First-principles data

Q: What does r2SCAN+D3(BJ)-ATM give for Sr2Pt2In [C2/c]?
A: The D(E) averaged from about 0.2 eV below to about 0.2 eV above EF is 0.343 states/eV per atom.